Calculations on a film of cubic LaMg(110) on rhombohedral InSe(0001) with r²SCAN+rVV10 (remark: this method failed a lab check: work of separation) yield an ideal work of separation (W_sep) of 1.52 J m-2.
Calculations on a cubic CaTe(100)/B1 MgO(100) junction with r²SCAN+rVV10 with HSE06 band edges yield a valence band lineup (CaTe measured from MgO) of 2.18 eV and a conduction band lineup (CaTe measured from MgO) of -2.49 eV.
With optB86b-vdW, we obtain for IrSb (P63/mmc) a magnetic moment per atom of 0.00 μB per atom.
Calculations on I-42d ZnSiAs2(110) on Fm-3m PbSe(110) with r²SCAN+rVV10 yield an ideal work of separation (W_sep) of 0.575 J m-2, a shortest distance across the interface of 2.32 Å and a dipole-induced potential shift at the interface of 0.844 eV.
With r²SCAN+rVV10, we obtain for a film of hexagonal PbI2(0001) [4H polytype] on orthorhombic PdP2O6(210) an ideal work of separation (W_sep) of 0.848 J m-2, a shortest distance across the interface of 2.30 Å and a dipole-induced potential shift at the interface of -1.86 eV.
Calculations on Pna21 ZnCl2(010) on F-43m SiC(110) with r²SCAN+rVV10 with HSE06 band edges yield a valence band lineup (ZnCl2 measured from SiC) of -2.19 eV and a conduction band lineup (ZnCl2 measured from SiC) of 1.16 eV.
With r²SCAN+rVV10, we obtain for a film of orthorhombic KO(110) on cubic C(100) an ideal work of separation (W_sep) of 0.656 J m-2, a shortest distance across the interface of 1.43 Å and a dipole-induced potential shift at the interface of -3.45 eV.
With r²SCAN+rVV10, we obtain for a film of cubic LaSn3(110) on cubic CdTe(110) a shortest distance across the interface of 2.82 Å and a dipole-induced potential shift at the interface of -0.880 eV.
Calculations on chalcopyrite cadmium silicon arsenide with HSE06 with spin-orbit coupling where it matters, averaged at 300 K yield an average hole effective mass (HSE06) of 0.30 m_e.
With r²SCAN+rVV10 with HSE06 band edges, we obtain for a tetragonal Ag2BaGeS4(100)/B3 BeTe(111)A junction, fit 2 a valence band lineup (Ag2BaGeS4 measured from BeTe) of 0.181 eV and a conduction band lineup (Ag2BaGeS4 measured from BeTe) of -0.576 eV.
Calculations on a film of face-centered cubic Pt(111) on hexagonal Co(0001) with r²SCAN+rVV10 yield an ideal work of separation (W_sep) of 4.57 J m-2, a shortest distance across the interface of 2.41 Å and a ΔΦ (Pt relative to Co) of 0.691 eV.
With r²SCAN+rVV10, we obtain for Fm-3m Pt(111) on F-43m InP(111)B (remark: this method failed a lab check: work of separation) an ideal work of separation (W_sep) of 2.87 J m-2.